{"formula": "isolated Zn adatom on W(110)", "xc": "r2SCAN+rVV10", "dTS(ad–W), shortest, lowest-barrier hop [Å]": 2.59, "perpendicular height at the transition state for the most favourable hop, referenced to the clean surface's highest atom [Å]": 2.17, "q_Bader at the saddle point of the easiest hop [e]": 0.02, "magnitude of the adatom's Hirshfeld spin moment at the transition state of the lowest-barrier hop [Bohr magnetons]": 0.00}